Compound, Case, Method, Remark, Base-10 logarithm of the defect diffusivity in cm²/s at 100 °C in the +1 charge state, Base-10 logarithm of the defect diffusivity in cm²/s at 200 °C in the +1 charge state, Base-10 logarithm of the defect diffusivity in cm²/s at 300 °C in the +1 charge state, Base-10 logarithm of the defect diffusivity in cm²/s at 400 °C in the +1 charge state
H interstitial in amorphous In-Ga-Zn-O (In:Ga:Zn = 3:1:2), independent structural model 3 with 168 atoms, HISS + transition-state theory with r2SCAN prefactors, "a learned potential made the glass; the activation energy is too high, to judge by measurements; corrected for the glass's own relaxation", -20.6, -16.6, -13.9, -12.0